Relaxed structures from a DFT study of the gas-phase protolysis MoO2(acac)2 + HCOOH → MoO2(HCOO)(acac) + Hacac; Hacac: acetylacetone (enol), acac: acetylacetonate

They can include metastable forms and fragments. Learned potentials proposed many of the starting structures.

A free molecule (6 C, 8 H, 1 Mo and 6 O atoms, singlet), relaxed in ωB97X-D3(BJ):
21
pbc="F F F"
Mo 1.872 -0.957 0.213
C 0.49 3.096 -0.357
H -0.409 3.628 -0.693
H 1.33 3.323 -1.031
H 0.774 3.443 0.649
C 0.284 1.61 -0.318
O 1.331 0.948 0.077
C -0.922 1.031 -0.661
H -1.746 1.677 -0.96
C -1.134 -0.372 -0.607
C -2.487 -0.947 -0.928
H -3.191 -0.187 -1.291
H -2.891 -1.413 -0.016
H -2.369 -1.742 -1.679
O -0.235 -1.194 -0.288
O 3.239 -0.632 1.11
O 2.418 -1.354 -1.305
O 0.685 -1.309 2.325
C 0.89 -2.498 2.062
H 0.574 -3.323 2.728
O 1.497 -2.827 0.967

The reactants' complex (11 C, 16 H, 1 Mo and 8 O atoms, singlet), relaxed in ωB97X-D3(BJ):
36
pbc="F F F"
Mo -1.694 1.135 0.462
C -0.013 -1.217 -3.018
H 0.072 -0.308 -3.629
H -0.471 -2.031 -3.597
H 0.998 -1.531 -2.711
C -0.782 -0.92 -1.761
O -0.687 0.237 -1.286
C -1.528 -1.966 -1.138
H -1.595 -2.928 -1.647
C -2.07 -1.856 0.125
C -2.735 -3.018 0.804
H -2.165 -3.26 1.715
H -3.749 -2.723 1.116
H -2.788 -3.901 0.155
O -2.02 -0.784 0.862
C 0.762 4.531 -0.619
H 0.547 4.483 -1.698
H 0.045 5.237 -0.174
H 1.786 4.894 -0.462
C 0.541 3.17 -0.021
O -0.653 2.715 -0.191
C 1.568 2.503 0.631
H 2.537 2.997 0.693
C 1.455 1.199 1.171
C 2.676 0.533 1.746
H 3.009 -0.235 1.029
H 2.417 0.027 2.688
H 3.494 1.245 1.917
O 0.38 0.532 1.177
O -3.073 1.439 -0.426
O -2.013 1.696 2.003
O 1.845 -2.079 -0.305
C 1.342 -2.686 0.61
H 1.435 -3.784 0.739
O 0.618 -2.162 1.59
H 0.51 -1.182 1.449
